According to DFT-HSE06, Cu5Ag in P-6m2 has a heat of formation of 0.07 eV atom⁻¹.